DFT (PBEsol) run on Al2Au2YSr [Pmn21, No. 31] finished: V/N = 21.5 Å^3/atom
r2SCAN meta-GGA run on Al2Pd8Sb(100) surface [C2/m, No. 12], slab thickness = 19.8 Å finished: surface energy σ = 1.66 J m⁻²
DFT (PBEsol) run on Co3ZnTe4O12 [P-1, No. 2] (remark: not the ground state) finished: incompressibility = 114 GPa
DFT (PBEsol) run on CaBaSi(100) surface [Pnma, No. 62], slab thickness = 12.7 Å finished: conduction band minimum below the vacuum level = 2.68 eV
r2SCAN meta-GGA run on BiK4Sb3S4Se4 [Cm, No. 8] finished: me* = 0.23 m_0
r2SCAN+SOC run on Cu2La2O5 [P42/m, No. 84], Ba substitutional on La, 1-in-8 replacement finished: density of states within about 0.4 eV of the Fermi energy = 0.362 states/eV per atom
optB86b-vdW run on SnInNi2 [Pmm2, No. 25], neutral Sn vacancy (site 2 of 3), 24-atom supercell, elemental reference states (remark: doubtful: it includes the strain energy of another functional's geometry) finished: E_f = 2.71 eV
r2SCAN+D3(BJ)-ATM run on Al2Ca4N(110) surface [I41/amd, No. 141], slab thickness = 6.8 Å finished: work function = 2.67 eV